DFT results

crystal & space group & case & theory & remark & result \\
\hline
beta-Ga2O3 & C2/m & S on O's site next to a vacancy of Ga, on the Ga site with 4 O neighbours at a mean 1.84 Å and the O site with 3 Ga neighbours at a mean 1.87 Å, net spin 0 μB at charge +3 and 1 μB at charge +2 & DD-r2SCAN & it has rearranged away from the named sites; the same atoms are lower as another defect; one charge is never the lowest (negative U); one vibration describes it poorly; such values missed their lab check & Huang Rhys factor (charge +3, from the geometry of charge +2) 89; effective phonon energy (charge +3, along the +3/+2 configuration coordinate) 17 meV; effective phonon energy (charge +2, along the +3/+2 configuration coordinate) 22 meV \\
quartz (SiO2) & P3221, no. 154 & nearest-neighbor S_{O}–H_{i} pair, net spin 0 μB at charge +1 and 1 μB at charge 0, in a metastable form at charge 0 & r²SCAN & one charge is never the lowest (negative U); one vibration describes it poorly; from an extrapolated curve; such values missed their lab check & Huang Rhys factor (charge 0, from the geometry of charge +1) 39 \\
cubic GaAs & - & nearest-neighbor Se_{As}–V_{As} pair, net spin 1 μB at charge +1 and 0 μB at charge 0 & DD-r2SCAN & one charge is never the lowest (negative U); one vibration describes it poorly; from an extrapolated curve; such values missed their lab check & Huang Rhys factor (charge +1, from the geometry of charge 0) 52 \\
α-Al2O3 & - & C_{O}, net spin 1 μB at charge +1 and 2 μB at charge 0 & DD-r2SCAN & one charge is never the lowest (negative U); a lower electronic state was found; one vibration describes it poorly; such values missed their lab check & Huang Rhys factor (charge +1, from the geometry of charge 0) 23; effective phonon energy (charge +1, along the +1/0 configuration coordinate) 78 meV; Huang Rhys factor (charge 0, from the geometry of charge +1) 95; effective phonon energy (charge 0, along the +1/0 configuration coordinate) 55 meV \\
zincite (ZnO) & - & Te_{O}, net spin 0 μB at charge +6 and 1 μB at charge +5 & HSE & the same atoms are lower as another defect; it has rearranged away from the named sites; one charge is never the lowest (negative U); an unsure charge correction; one vibration describes it poorly; from an extrapolated curve; such values missed their lab check & Huang Rhys factor (charge +5, from the geometry of charge +6) 110 \\
monoclinic HfO2 & - & nearest-neighbor Mg_{Hf}–V_{O} pair, on the O site with 3 Hf neighbours at a mean 2.08 Å, net spin 0 μB at charge +2 and 1 μB at charge +1 & r²SCAN & one charge is never the lowest (negative U); one vibration describes it poorly; from an extrapolated curve; such values missed their lab check & Huang Rhys factor (charge +2, from the geometry of charge +1) 36 \\